DFT results

Q: What does r²SCAN + transition-state theory with a kT/h prefactor give for a Si dangling bond (backed by two Si and one Ge, a centre of the Pb family) near the interface of SiO2 on Si0.75Ge0.25(001) coherently strained to Si (0.9 Å into the Si0.75Ge0.25 from interface 1, total charge -1, reaction: Si-H + H in a bond of the channel → bare Si + H2) (remark: one path at one site in one model; the bonds that change differ from those named; the products have a lower arrangement; the same calculation in HSE06 missed its lab check)?
A: The log10(k_reverse [s⁻¹]) at 125 °C, incl. ZPE is 4.7 and the log10(k_reverse [s⁻¹]) at 400 °C, incl. ZPE is 8.3.

Q: What does r²SCAN+rVV10 + transition-state theory with a kT/h prefactor give for an As dangling bond (backed by one Al, one Ga and one In) near the interface of Al2O3 on As-terminated In0.5Ga0.5As(001) (1.1 Å into the In0.5Ga0.5As from interface 1, the upper As-terminated (001) face of In0.5Ga0.5As against Al2O3, total charge 0, reaction: among the atoms of As• + HF, a step that breaks F-H and forms As-H) (remark: one path at one site in one model; a more direct path may be much lower; not checked against measurements)?
A: The log10(k_reverse [s⁻¹]) at 125 °C, incl. ZPE is 4.5 and the log10(k_reverse [s⁻¹]) at 400 °C, incl. ZPE is 8.2.

Task: estimate the r²SCAN + transition-state theory with a kT/h prefactor result for O-vacancy defect near the interface of an amorphous Al2O3 film on amorphous InGaZnO4 (6.6 Å into the amorphous InGaZnO4 from interface 2, total charge +2, reaction: H in the O vacancy + H on a nearby anion → the vacancy + H2) (remark: one path at one site in one model; not checked against measurements).
Answer: log10(k_reverse [s⁻¹]) at 125 °C, incl. ZPE 7.1 and log10(k_reverse [s⁻¹]) at 400 °C, incl. ZPE 9.7

Q: What does HISS + transition-state theory with a kT/h prefactor give for a •Si≡O_3 centre near the Si(001)/SiO2 interface (model 2) (2.6 Å into the amorphous SiO2 from interface 1, total charge 0, reaction: Si-H + H2O → Si-OH + H2) (remark: one path at one site in one model; the products have a lower arrangement; not checked against measurements)?
A: The log10(k_reverse [s⁻¹]) at 125 °C, incl. ZPE is -22.2 and the log10(k_reverse [s⁻¹]) at 400 °C, incl. ZPE is -7.6.

Task: estimate the HSE06 + transition-state theory with a kT/h prefactor result for trivalent Ge center back-bonded to two Ge atoms and one O atom near the Ge(001)/GeO2 interface (0.9 Å into the Ge from interface 1, total charge 0, reaction: Ge-H + H2O → Ge-OH + H2) (remark: one path at one site in one model; an end point may not be fully relaxed; more than one step, with one saddle converged; the products have a lower arrangement; not checked against measurements).
Answer: log10(k_reverse [s⁻¹]) at 125 °C, incl. ZPE 6.4 and log10(k_reverse [s⁻¹]) at 400 °C, incl. ZPE 9.3

Q: What does r²SCAN + transition-state theory with a kT/h prefactor give for Si DB with Si_2O backbonding near the interface of HfO2/SiO2/Si(001) (0.6 Å into the Si from interface 1, the upper (001) face of Si against SiO2, total charge 0, reaction: Si-H → bare Si + H in a nearby bond) (remark: one path at one site in one model; the products have a lower arrangement; the same calculation in HSE06 missed its lab check)?
A: The log10(k_reverse [s⁻¹]) at 125 °C, incl. ZPE is 5.2 and the log10(k_reverse [s⁻¹]) at 400 °C, incl. ZPE is 8.6.

Q: What does r²SCAN + transition-state theory with a kT/h prefactor give for an O vacancy near the interface of Si4O5N2 on Si(001) (0.3 Å into the amorphous Si4O5N2 from interface 1, total charge +1, reaction: Si-H-Si → Si-Si + H on a nearby anion) (remark: one path at one site in one model; an end point may not be fully relaxed; more than one step, with one saddle converged; the products have a lower arrangement; not checked against measurements)?
A: The log10(k_reverse [s⁻¹]) at 125 °C, incl. ZPE is 10.2 and the log10(k_reverse [s⁻¹]) at 400 °C, incl. ZPE is 11.5.

Task: estimate the HISS + transition-state theory with a kT/h prefactor result for a dangling bond on a Ga atom back-bonded to two As and one O, near the interface between Al2O3 and GaAs(001) terminated by Ga (0.5 Å into the GaAs from interface 2, the lower cation-terminated (001) face of GaAs against Al2O3, total charge 0, reaction: Ga• + H2O → Ga-OH + H) (remark: one path at one site in one model; the released atom ends up bonded, not free; the products have a lower arrangement; not checked against measurements).
Answer: log10(k_reverse [s⁻¹]) at 125 °C, incl. ZPE 4.2 and log10(k_reverse [s⁻¹]) at 400 °C, incl. ZPE 8.0

Q: What does r²SCAN+rVV10 + transition-state theory with a kT/h prefactor give for a near-interface Si dangling bond backed by three N, Si3N4 on the polar faces of Al0.25Ga0.75N (5.1 Å into the amorphous Si3N4 from interface 2, the N face, (000-1), of Al0.25Ga0.75N against Si3N4, total charge 0, reaction: Si• + HF → Si-F + H) (remark: one path at one site in one model; a higher saddle may be missing; more than one step, with one saddle converged; not checked against measurements)?
A: The log10(k_reverse [s⁻¹]) at 125 °C, incl. ZPE is 5.9 and the log10(k_reverse [s⁻¹]) at 400 °C, incl. ZPE is 9.0.

Task: estimate the HISS + transition-state theory with a kT/h prefactor result for a regular Si-Ge bond near the interface of SiO2 on Ge(001) (0.2 Å into the amorphous SiO2 from interface 2, total charge 0, reaction: Si-Ge + H2 → Si-H + H-Ge) (remark: one path at one site in one model; not checked against measurements).
Answer: log10(k_reverse [s⁻¹]) at 125 °C, incl. ZPE -5.1 and log10(k_reverse [s⁻¹]) at 400 °C, incl. ZPE 2.5

Q: What does HISS + transition-state theory with a kT/h prefactor give for a regular O atom near the interface of amorphous Al2O3 on amorphous InGaZn4O7 (1.4 Å into the amorphous InGaZn4O7 from interface 2, total charge +1, reaction: O-H → H on another O, sought towards the channel's middle) (remark: one path at one site in one model; not checked against measurements)?
A: The log10(k_reverse [s⁻¹]) at 125 °C, incl. ZPE is 5.7 and the log10(k_reverse [s⁻¹]) at 400 °C, incl. ZPE is 8.9.

Q: What does r²SCAN + transition-state theory with a kT/h prefactor give for a Si dangling orbital (•Si≡Ge2O) in the near-interface region of HfO2/SiO2 on (001)-oriented Si0.75Ge0.25 strained to the Si lattice (0.4 Å into the Si0.75Ge0.25 from interface 4, the lower (001) face of Si0.75Ge0.25 against SiO2, total charge +1, reaction: Si-H + H on an anion → bare Si + H2) (remark: one path at one site in one model; the same calculation in HSE06 missed its lab check)?
A: The log10(k_reverse [s⁻¹]) at 125 °C, incl. ZPE is 5.8 and the log10(k_reverse [s⁻¹]) at 400 °C, incl. ZPE is 9.0.